DFT results

formula & theory & remark & Ea along the proposed path (from separately adsorbed reactants) [eV] \\
\hline
reaction CuI* + BH2* → Cu* + BH2I* on Cu(111) & rev-vdW-DF2 & this method missed its lab check; no saddle was found on the path; a reactant or product has no intact minimum & 0.23 \\